When an α-In$_{2}$Se$_{3}$-type monolayer of In$_{2}$SeTe$_{2}$ (Se-In-Te-In-Te from the bottom) (polar phase with the 4-coordinated metal on the bottom, coherent switching at fixed cell from the state with the 4-fold metal below and 6-fold above, s: path length over all atoms) is calculated with r²SCAN+rVV10 (remark: not checked against measurements; rough, as the gap is nearly or fully closed), the height of the middle anion above the metals' mean at s = 2.87 Å is -0.05 Å, the height of the middle anion above the metals' mean at s = 3.31 Å is -0.16 Å, the height of the middle anion above the metals' mean at s = 3.75 Å is -0.26 Å, the height of the middle anion above the metals' mean at s = 4.04 Å is -0.32 Å, the height of the middle anion above the metals' mean at s = 4.45 Å is -0.38 Å and the height of the middle anion above the metals' mean at s = 4.86 Å is -0.42 Å.